Simulation summary

| compound | system | theory | remark | integrated IR absorption intensity per cell, summed over both in-plane polarisations [km/mol] |
|---|---|---|---|---|
| SiO2 (amorphous, surface OH: 4.1 nm⁻²) | band of the bend of OH bonded to Si (mixed with the Si-O stretch of OH bonded to Si; 2 modes per cell) at the reacting site after the step O-H* + O-HfI3* → (O)2HfI2* + HI (earlier: HfI4 binds at O-H and loses I as HI), 1.5 nm² cell | PBEsol | not checked against measurements; one small patch, and a learned potential made the glass; the product may have lower forms; less sure, as it couples to atoms that were held; rough, from few k-points | 1000 |